DFT results

## K2MnI5 in I4mm, (100) surface, 8.3 Å film
TM results
remark: doubtful: it includes the strain energy of another functional's geometry
surface energy: 0.10 J/m²

## CaNiSiGe2(100) surface in I4mm, 8.4 Å film
TM results
work function: 4.13 eV

## Ta4Nb5W in Amm2
DFT (r2SCAN) results
mean distance from Nb to its 8 nearest neighbours: 2.846 Å

## SrPd6In6 in C2/m, Vac(In)[0] center (site 1 of 3), 26-atom cell
DFT-PBEsol results
density of states within about 0.4 eV of the Fermi level: 0.429 states/eV per atom

## α-AgGaO2 in R-3m, Ge substituting for Ag, 1 in 7
DFT (r2SCAN) results
net spin moment of the cell: 1 μB
largest spin moment on one atom: 0.165 μB

## SbSeCl in C2/m, sheet, 1 layer
mTASK results
ionization potential: 6.18 eV

## ScMoO2(10-10) surface in R-3m, 4.4 Å film
rMS-RPBEl results
work function: 3.70 eV

## InGaSSe in Pmn21
hybrid DFT (HSE06) results
theoretical smallest direct gap: 2.304 eV